Q: What does HSE06 give for a substitutional europium impurity at the calcium site (Eu_{Ca}) in Sr3CaHf4O12 (Pm, #6)?
A: The E(0/+) - E_VBM is 3.16 eV and the E_CBM - E(0/+) is 2.74 eV.

Task: estimate the r²SCAN+rVV10 result for the (100) surface plane of Hg3ZrS2Cl6 (P2_1/c, #14) (outermost layer SCl, subsurface 3 Hg, from the bulk band edges).
Answer: ionization potential 7.29 eV

Task: estimate the r2SCAN result for the (100) surface of Ba2TiNbO6 (Fm-3m) (ending in half a plane of Ba2O2 over TiNbO4).
Answer: surface energy 1.45 J m⁻²

Q: What does DD-RSH-CAM give for a copper monovacancy (V_{Cu}) in YCuOSe (P4/nmm, #129)?
A: The E(-/0) - E_VBM is 0.04 eV and the E_CBM - E(-/0) is 2.97 eV.

Task: estimate the r2SCAN result for the (110) surface of MnSc2Se4 (Fd-3m) (ending in half a plane of Se over half a plane of Sc, half a plane of Se and MnScSe2).
Answer: surface energy 0.81 J m⁻²

Q: What does HSE06 give for interstitial lutetium (Lu_{i}) in X2-LSO?
A: The E(-/0) - E_VBM is 5.96 eV and the E_CBM - E(-/0) is 0.29 eV.

Task: estimate the HSE06 result for the (20-1) surface of alpha-Ga4GeO8 (C2/m) (ending in O over Ga, from the bulk band edges).
Answer: electron affinity 5.85 eV

Q: What does r²SCAN with HSE06 band edges give for a substitutional sodium impurity at the tin site (Na_{Sn}) in rutile tin dioxide (remark: further charges may be stable)?
A: The unpaired electron number in the q = 0 state is 1, the unpaired electron number in the q = -1 state is 2, the unpaired electron number in the q = -2 state is 1 and the unpaired electron number in the q = -3 state is 0.00.

Q: What does r2SCAN give for a neutral bismuth monovacancy (V_{Bi}) in Ba3SrBiO6 (R-3, #148) (site 3b at 0 0 0.5, Bi-rich)?
A: The defect formation energy without geometry optimisation is 5.66 eV and the total moment difference (final − initial) is 1 Bohr magnetons.

Task: estimate the r²SCAN+rVV10 result for the (01-1) surface plane of C8H11NO7 (P-1, #2) (outermost layer H, subsurface O, half a layer of H, half a layer of H, H, NHO, H2O and H3O).
Answer: mean in-plane tensile surface stress -0.1 N/m

As measured, BaSn(PO4)2 (C2/m) has a density of 4.369 g/cm³ (single crystal, 298 K, X-ray density, single-crystal X-ray diffraction).
Q: What does r2SCAN give for BaSn(PO4)2 (C2/m)?
A: The energy above the convex hull is 0.0 meV per atom, the E_coh is 5.49 eV atom⁻¹, the mass per unit volume is 4.34 g/cm3 and the formation energy E_f calculated with spin–orbit coupling (SOC) is -2.591 eV atom⁻¹.

Q: What does r²SCAN+rVV10 with HSE06 band edges give for a substitutional lanthanum impurity at the barium site (La_{Ba}) in barium telluride (P6_3/mmc, #194) (remark: further charges may be stable)?
A: The unpaired electron number in the q = +1 state is 0.00 and the unpaired electron number in the q = 0 state is 1.

Task: estimate the RPA+ on r²SCAN's orbitals result for interstitial hydrogen (H_{i}) diffusion in α-quartz silica (1+ charge state) (remark: this method missed its lab check).
Answer: diffusion barrier along [0 0 1] 0.41 eV

Q: What does DD-RSH-CAM give for interstitial bismuth (Bi_{i}) in Y3BiO7 (P-1, #2)?
A: The E(+/3+) - E_VBM is 2.27 eV and the E_CBM - E(+/3+) is 1.93 eV.

Task: estimate the r2SCAN result for the (0001) surface plane of Zr5Sn3N (P6_3/mcm, #193) (outermost layer Zr2N, subsurface Zr3Sn3).
Answer: work function Φ 2.67 eV

Experimentally, Al (phase not stated) has a work function of 4.28 eV (polycrystal or average over low-index faces).
Q: What does r2SCAN give for the (0001) surface of hcp Al (P63/mmc) (ending in Al over Al)?
A: The work function Φ is 4.05 eV.

Task: estimate the r2SCAN result for the (001) surface of La2Ni5B4 (C2/m) (ending in half a plane of Ni over La).
Answer: mean in-plane tensile surface stress 2.0 N/m

Q: What does HSE06 give for a silicon–vacancy defect pair (Si_{Al}–V_{O}) in α-alumina (remark: Si_Al–v_O can rearrange into a lower defect)?
A: The E(2-/-) - E_VBM is 6.89 eV and the E_CBM - E(2-/-) is 1.21 eV.

Q: What does r²SCAN+rVV10 give for the (210) surface plane of Cd8Te7Se (F-43m, #216) (outermost layer Cd (out of 3 Cd), subsurface Cd, from the bulk band edges)?
A: The electron affinity is 4.65 eV.

Q: What does r²SCAN+rVV10 give for an electron trapped by its own lattice distortion in SbAs3Se6 (P2_1/m, #11) (remark: no self-trapped carrier was found)?
A: The self-trapping energy is 0.00 eV.

Q: What does HSE06 give for the (110) surface plane of Ca2Bi2O7 (Imma, #74) (outermost layer half a layer of O, subsurface O and 2 O, from the bulk band edges)?
A: The electron affinity is 6.06 eV.

Task: estimate the r2SCAN result for the (0001) surface plane of Ta5Al3C (P6_3/mcm, #193) (outermost layer Ta2C, subsurface Ta3Al3).
Answer: work function Φ 3.25 eV

Task: estimate the r²SCAN+U+rVV10 result for the (010) surface of MnSO3·3H2O (P21/c) (ending in O (out of O2H) over H, H, OH (out of O2H) and S, from the bulk band edges).
Answer: ionization potential 6.14 eV

Task: estimate the r²SCAN+rVV10 result for a statistically disordered mixed crystal of HfSiSe0.25S0.75 (P4/nmm, #129).
Answer: heat of formation -1.25 eV atom⁻¹

Q: What does r²SCAN+rVV10 with HSE06 band edges give for interstitial sulfur (S_{i}) in Cd2SeS (P3m1, #156)?
A: The E(0/+) - E_VBM is 0.26 eV and the E_CBM - E(0/+) is 1.47 eV.

Q: What does r²SCAN+rVV10 give for the (100) surface plane of AlH2P3O10·2H2O (P2/c, #13) (outermost layer H, subsurface H and 2 O)?
A: The Δz of surface H (positive away from the slab center) is -0.36 Å.

Task: estimate the r2SCAN result for the (010) surface of CoPd2Te2 (Ibam) (ending in Te over Pd).
Answer: work function Φ 4.62 eV

Q: What does r²SCAN+rVV10 with HSE06 band edges give for antisite tellurium on the indium sublattice (Te_{In}) in InAlTe3 (Cc, #9) (in the growth that favours it most) (remark: further charges may be stable)?
A: The charge-state +1 formation energy (E_F at the VB maximum) is 0.86 eV, the charge-state 0 formation energy (E_F at the VB maximum) is 1.15 eV, the charge-state -1 formation energy (E_F at the VB maximum) is 1.78 eV, the charge-state -2 formation energy (E_F at the VB maximum) is 3.13 eV and the charge-state -3 formation energy (E_F at the VB maximum) is 4.54 eV.

Q: What does r²SCAN+U give for the (110) surface plane of Sr3Co2O5Cl2 (Imm2, #44) (outermost layer Cl, subsurface Sr, from the bulk band edges)?
A: The ionization potential is 4.83 eV.

Task: estimate the r²SCAN with HSE06 band edges result for La on W's site in β-La2WO6 (P212121) (site 4a at 0.04 0.38 0.13) (remark: further charges may be stable).
Answer: E(2+/3+) - E_VBM 1.25 eV, E_CBM - E(2+/3+) 3.50 eV, E(+/2+) - E_VBM 1.45 eV, E_CBM - E(+/2+) 3.29 eV, E(-/+) - E_VBM 1.66 eV and E_CBM - E(-/+) 3.09 eV

Task: estimate the r2SCAN result for the (101) surface plane of Sc4HfAg3 (P4/mmm, #123) (outermost layer half a layer of Ag, subsurface Sc and Ag).
Answer: surface energy 1.46 J m⁻²

Q: What does r²SCAN with HSE06 band edges give for Sb vacancy in Na3SbO3 (I-43m) (remark: further charges may be stable)?
A: The unpaired electron number in the q = +1 state is 0.00, the unpaired electron number in the q = 0 state is 1, the unpaired electron number in the q = -1 state is 2, the unpaired electron number in the q = -2 state is 1 and the unpaired electron number in the q = -3 state is 0.00.